First-principles data

Task: estimate the r2SCAN+U result for PmPuO4 in R-3m.
Answer: Pu local moment (4f moments not included) 2.89 Bohr magnetons

Q: What does r²SCAN give for Pr3CoGe2 in Pnma?
A: The Co local moment (4f moments not included) is 1.43 Bohr magnetons.